* potassium copper niobium selenide (K3Cu3Nb2Se8) in C2/c, #15: HSE calculated smallest direct gap 2.55 eV